- dried amorphous SiO2, with strained, exposed Si and 1.4 free OH per nm², (dimethylamino)trimethylsilane adsorbed, 1.45 nm² cell: transition-state theory on HSE06-D3(BJ)//r2SCAN+rVV10 (remark: not checked against measurements; one patch of a glass that a learned potential made; the slab has a lower form) Arrhenius activation energy of molecular desorption (250 °C) 1.69 eV, log10 of the rate constant of molecular desorption in s⁻¹ (150 °C) -0.3, log10 of the rate constant of molecular desorption in s⁻¹ (250 °C) 3.5, log10 of the rate constant of molecular desorption in s⁻¹ (350 °C) 6.2, log10 of the rate constant of molecular desorption in s⁻¹ (450 °C) 8.0
- amorphous Si3N4, surface groups: 4.3 NH2/nm² + 4.3 NH/nm², MoO2Cl2 adsorbed on a full inhibitor layer of CF3COOH (bound by CF3COOH + NH2* → C2O2F3* + NH3; 3.4 per nm²), less one molecule per cell,, 1.16 nm² of surface per supercell: transition-state theory on ωB97M-V//r2SCAN+rVV10 (remark: not checked against measurements; one patch of a glass that a learned potential made; the slab has a lower form; with estimated vibrations) Arrhenius activation energy of molecular desorption (400 °C) 0.97 eV, log10 of the rate constant of molecular desorption in s⁻¹ (250 °C) 8.6, log10 of the rate constant of molecular desorption in s⁻¹ (400 °C) 10.7, log10 of the rate constant of molecular desorption in s⁻¹ (550 °C) 12.0
- OH-terminated amorphous HfO2 (6.7 OH nm⁻²), MoCl5 adsorbed on a full inhibitor layer of acetic acid (bound by AcOH + OH* → C2H3O2* + H2O; 6.7 per nm²), 1.19 nm² of surface per supercell: transition-state theory on optB88-vdW//r2SCAN+rVV10 (remark: not checked against measurements; one patch of a glass that a learned potential made; with estimated vibrations) Arrhenius activation energy of molecular desorption (400 °C) 1.31 eV, log10 of the rate constant of molecular desorption in s⁻¹ (250 °C) 6.4, log10 of the rate constant of molecular desorption in s⁻¹ (400 °C) 9.2, log10 of the rate constant of molecular desorption in s⁻¹ (550 °C) 11.0
- OH-terminated amorphous Al2O3 (7.2 OH nm⁻²), 2,2,6,6-tetramethyl-3,5-heptanedione (enol) adsorbed, 2.22 nm² of surface per supercell: transition-state theory on optB88-vdW//r2SCAN+rVV10 (remark: not checked against measurements; one patch of a glass that a learned potential made; the slab has a lower form) Arrhenius activation energy of molecular desorption (250 °C) 1.50 eV, log10 of the rate constant of molecular desorption in s⁻¹ (150 °C) 1.0, log10 of the rate constant of molecular desorption in s⁻¹ (250 °C) 4.4, log10 of the rate constant of molecular desorption in s⁻¹ (350 °C) 6.7, log10 of the rate constant of molecular desorption in s⁻¹ (450 °C) 8.3